DFT results

Ni2Al3 [P-3m1], Ti migration by the vacancy mechanism, on Al's site, paired with a vacancy of Al, rich limits set by the pure elements or spontaneous vacancies, ignoring other compounds | r2SCAN meta-GGA (remark: this method missed its lab check; an upper bound; diffusion in real samples may be far faster) | diffusion activation energy at the equilibrium vacancy concentration under Ni-rich conditions 2.85 eV | diffusion activation energy at the equilibrium vacancy concentration under Al-rich conditions 3.92 eV